Simulation summary

Within hybrid DFT (HSE06), YSc3S8 (space group P1, triclinic) is found to have a calculated min. direct gap of 2.687 eV.